Calculations on HgBiAs [R3m] with GGA-PBEsol yield a volume of 27 Å³/atom.
With PET-MAD-S 1.6 (machine-learned potential), we obtain for Ti3NbZr2Ge2Si [Amm2, No. 38] a volume of 17 Å³/atom.
Calculations on PdNi5Si3 [Amm2, No. 38] with r2SCAN meta-GGA yield a volume of 11 Å³/atom.
With PET-OMAD-S (machine-learned potential), we obtain for AlZr6N [R-3, No. 148] a volume of 19 Å³/atom.
With PET-OMat-S (machine-learned potential), we obtain for Pd2PtTe3Se3 [P3m1, No. 156] a volume of 23 Å³/atom.
With PET-MAD-S 1.6 (machine-learned potential), we obtain for Hg4Mg4RbCsAs6 [Fmmm, No. 69] a volume of 27 Å³/atom.
Calculations on HfZr3Se8 [R-3m] with SevenNet-l3i5+D3(BJ) (machine-learned potential) yield a volume of 25 Å³/atom.
With SCAN+rVV10, we obtain for ZnHg2BeSeTe3 [Pm, No. 6] a volume of 28 Å³/atom.